First-principles data

The Mg(Si)-Ti(Si) complex in β-silicon nitride (spin magnetic moments of 1 and 0 μB in charge states +1 and 0, respectively) was studied in HISS (remark: such values missed their lab check), where its energy of the effective phonon mode at charge +1, 1D configuration coordinate for the +1/0 transition equals 64 meV, its structural relaxation energy of the q = 0 state from the atomic positions of the q = +1 state equals 1.02 eV, its Huang–Rhys factor in charge state 0, starting from the geometry of charge state +1 equals 13, its energy of the effective phonon mode at charge 0, 1D configuration coordinate for the +1/0 transition equals 72 meV and its emission bandwidth at 0 K for electron capture by a center of charge +1 equals 0.68 eV.

Ca on Ga's site next to Cd on Ga's site in wurtzite GaN [P63mc] (net spin 0 μB at charge 0 and 1 μB at charge -1) was studied in DD-r2SCAN (remark: the spin is unsure; may be a broken-symmetry spin state; such values missed their lab check), where its energy of the effective phonon mode at charge 0, 1D configuration coordinate for the 0/-1 transition equals 30 meV, its structural relaxation energy of the q = -1 state from the atomic positions of the q = 0 state equals 0.67 eV, its Huang–Rhys factor in charge state -1, starting from the geometry of charge state 0 equals 18, its energy of the effective phonon mode at charge -1, 1D configuration coordinate for the 0/-1 transition equals 33 meV and its emission bandwidth at 0 K for electron capture by a center of charge 0 equals 0.41 eV.

The Sr(Hf)-V(O) complex in monoclinic hafnium oxide [P21/c] (O sublattice position coordinated by 3 Hf atoms, mean separation 2.08 Å, total spin magnetization 1 μB (charge state +1), 0 μB (charge state 0)) was studied in r²SCAN (remark: one charge is never the lowest (negative U); one charge would lose its carrier to a band; such values missed their lab check), where its energy of the effective phonon mode at charge +1, 1D configuration coordinate for the +1/0 transition equals 19 meV, its structural relaxation energy of the q = 0 state from the atomic positions of the q = +1 state equals 1.03 eV, its Huang–Rhys factor in charge state 0, starting from the geometry of charge state +1 equals 28, its energy of the effective phonon mode at charge 0, 1D configuration coordinate for the +1/0 transition equals 30 meV and its emission bandwidth at 0 K for electron capture by a center of charge +1 equals 0.59 eV.

N on O's site in rutile SnO2 [P42/mnm] (net spin 1 μB at charge +4 and 2 μB at charge +3, in a metastable form at charge +4) was studied in r²SCAN (remark: it has rearranged away from the named sites; the same atoms are lower as another defect; one charge is never the lowest (negative U); one vibration describes it poorly; one charge would lose its carrier to a band; such values missed their lab check), where its energy of the effective phonon mode at charge +4, 1D configuration coordinate for the +4/+3 transition equals 61 meV and its energy of the effective phonon mode at charge +3, 1D configuration coordinate for the +4/+3 transition equals 30 meV.

The Sc(Hf) defect in HZO [Pc] (spin magnetic moments of 2 and 1 μB in charge states +1 and 0, respectively) was studied in HSE06 (remark: the same atoms are lower as another defect; such values missed their lab check), where its energy of the effective phonon mode at charge +1, 1D configuration coordinate for the +1/0 transition equals 33 meV, its structural relaxation energy of the q = 0 state from the atomic positions of the q = +1 state equals 1.26 eV, its Huang–Rhys factor in charge state 0, starting from the geometry of charge state +1 equals 30, its energy of the effective phonon mode at charge 0, 1D configuration coordinate for the +1/0 transition equals 37 meV and its emission bandwidth at 0 K for electron capture by a center of charge +1 equals 0.56 eV.

The N(O) defect in rhombohedral lanthanum aluminate (μ_tot(q = +3) = 0 μB, μ_tot(q = +2) = 1 μB, q = +2 in a metastable atomic configuration) was studied in r²SCAN (remark: it has rearranged away from the named sites; one charge is never the lowest (negative U); one vibration describes it poorly; such values missed their lab check), where its energy of the effective phonon mode at charge +3, 1D configuration coordinate for the +3/+2 transition equals 54 meV and its energy of the effective phonon mode at charge +2, 1D configuration coordinate for the +3/+2 transition equals 35 meV.

The Ca(In) defect in cubic indium oxide (In sublattice position coordinated by 6 O atoms, mean separation 2.18 Å, total spin magnetization 1 μB (charge state 0), 0 μB (charge state -1)) was studied in DD-r2SCAN (remark: the same atoms are lower as another defect; such values missed their lab check), where its energy of the effective phonon mode at charge 0, 1D configuration coordinate for the 0/-1 transition equals 25 meV, its structural relaxation energy of the q = -1 state from the atomic positions of the q = 0 state equals 1.37 eV, its Huang–Rhys factor in charge state -1, starting from the geometry of charge state 0 equals 39, its energy of the effective phonon mode at charge -1, 1D configuration coordinate for the 0/-1 transition equals 32 meV and its emission bandwidth at 0 K for electron capture by a center of charge 0 equals 0.52 eV.